Computed values

At the r²SCAN level, MgCrRh4Ga2 (P4/mmm) (remark: metallic, and in good metals electrons carry most of the heat) shows a B/G of 1.97, a compressional wave velocity of 5.79 km s⁻¹, a transverse sound velocity of 3.19 km s⁻¹, a mean acoustic wave velocity of 3.55 km s⁻¹, a characteristic Debye temperature Θ of 442 K and a minimum lattice contribution to the thermal conductivity of 1.2 W m-1 K-1. At the r2SCAN+rVV10 level, C14H12Br2N8O4Pd (P-1) shows a mean Bader charge on palladium atoms of 0.74 e, a mean Bader charge on carbon atoms of 0.94 e, a mean Bader charge on oxygen atoms of -1.21 e, a mean Bader charge on nitrogen atoms of -1.28 e, a mean Bader charge on hydrogen atoms of 0.18 e and a mean Bader charge on bromine atoms of -0.49 e. At the HSE level, CaLi2GeO4 (I-42m) shows a theoretical min. direct gap of 6.23 eV and a theoretical Eg^SOC of 6.18 eV. According to r²SCAN, Hf2RhIr (Cmcm) has a shortest Hf–Ir bond length of 2.68 Å and a shortest Hf–Rh bond length of 2.73 Å. According to r²SCAN, intermetallic Hf4TiIn3 (P4/mmm) has an ε2^inter(0.5 eV) of 62, an ε2^inter(0.75 eV) of 35, an ε2^inter(1 eV) of 23, an ε2^inter(1.25 eV) of 26, an ε2^inter(1.5 eV) of 26 and an ε2^inter(2 eV) of 17. According to r²SCAN, the yttrium gallium sulfide Y5GaS4 (I4/m) has a S quadrupolar coupling constant CQ (absolute value) of 1.39 MHz and a max. NQR freq. (S) of 0.793 MHz. At the r²SCAN level, Fr2TlCuF6 (Fm-3m) shows an unsigned on-site spin magnetic moment (Cu, w/ SOC) of 1.14 μ_B. At the r2SCAN+rVV10 level, C19H16O3 (P-1) shows an energy above the hull (EAH) of 189 meV atom⁻¹, an E_coh per atom of 5.21 eV atom⁻¹ and a density of 1.43 g cm⁻³. According to r2SCAN + spin-orbit coupling, the potassium thallium vanadium selenide KTl2VSe4 (I-42m) has a spin-orbit-induced spin splitting in the valence band of 8 meV, a VB spin-splitting coefficient α of 0.34 eV Å, a spin splitting of the conduction band of 18 meV and a spin-splitting coefficient αCB of 0.19 eV Å. At the r²SCAN level, ScPdSn (P-62c) shows an average Bader volume of Sc of 11.6 Å^3, an average Bader volume of Pd of 23.1 Å^3 and an average Bader volume of Sn of 23.5 Å^3. At the r2SCAN+rVV10 level, HgTe (F-43m) shows a real part of the dielectric function at 633 nm of 11 and a dielectric loss factor ε″ at 633 nm wavelength of 14. According to r²SCAN, intermetallic MgHfRuPt (F-43m) has a Hf-5d N(EF) per eV per Hf atom of 0.11, a Ru-4d N(EF) per eV per Ru atom of 0.088 and a Pt-5d N(EF) per eV per Pt atom of 0.040.